Calculated properties

tetragonal IrCoSi [P4/nmm, No. 129] by MS2 (remark: doubtful: it includes the strain energy of another functional's geometry) => formation energy from the elements -0.28 eV per atom
monoclinic HfZrAl [C2/m, No. 12], 2:2 superlattice by PET-MAD-S 1.6 (machine-learned potential) => atomic volume 20.2 Å3/atom